DFT results

According to ωB97X-D3(BJ), gaseous SiBr(NMe2)2 (name: bromobis(dimethylamido)silicon) has a minimum Hirshfeld spin population on a single dimethylamido ligand of 0.09 and a highest Hirshfeld spin population of any NMe2 group of 0.14. According to ωB97X-D3(BJ), gaseous GeCl(NMe2)2 (name: chlorobis(dimethylamido)germanium) has a minimum Hirshfeld spin population on a single dimethylamido ligand of 0.11 and a highest Hirshfeld spin population of any NMe2 group of 0.24.